Simulation summary

Formula	System	Functional	Remark	Result
α-cristobalite SiO2(101) with 4.9 single silanols per nm²	reaction O-Al(iBu)2* + H → O-Al(iBu)* + isobutane (ligand's removal by a hydrogen atom; following O-H* + Al(iBu)3 → O-Al(iBu)2* + isobutane; the grafted Al is bonded to one O and one OH of the surface), 1.63 nm² cell	HSE06-D3(BJ)//r2SCAN+rVV10	not checked against measurements; no other adsorption site was searched	adsorption energy before reaction (negative if bound) 0.04 eV
silicon (100) surface in the 2×1 reconstruction with one hydrogen atom at each end of every dimer	etch step (*Si)2(*SiH)Si• + CCl4(g) → (*Si)2(*SiH)SiCl + CCl3(g) (the dangling bond taking Cl from CCl4), 1.18 nm² cell	HSE06-D3(BJ)//r2SCAN+rVV10	not checked against measurements	adsorption energy before reaction (negative if bound) -0.46 eV; reaction energy (from the separated reactants to the separated products) -1.41 eV; reaction energy (from the separated reactants to the adsorbed products, before desorption) -1.67 eV; desorption energy of the gaseous product 0.26 eV
hydrogen-passivated (2×1) reconstruction of the germanium (001) surface, outside the reaction site	reaction SnCl2(g) → SnCl2* (addition to dangling bonds; the Sn atom bridges the two sites) at the two atoms of one dimer (bare Ge and bare Ge), 2.56 nm² cell	HSE06-D3(BJ)//r2SCAN+rVV10 with a ωB97M-V cluster correction	not checked against measurements; one of the step's bonds has already formed	adsorption energy before reaction (negative if bound) -1.94 eV
β-Si3N4(0001) with 6.0 NH2 and 6.0 NH per nm²	etch step (*N)SiF3 + PF3(g) → *N(PF2) + SiF4(g) (PF3 breaking the last Si-N back bond; once the site has reacted with 2 HF), 1.50 nm² cell	r2SCAN+rVV10	not checked against measurements	adsorption energy before reaction (negative if bound) -0.35 eV; reaction energy (from the separated reactants to the separated products) 0.05 eV; reaction energy (from the separated reactants to the separated products, at the best site found) -0.13 eV; reaction energy (from the separated reactants to the adsorbed products, before desorption) -0.27 eV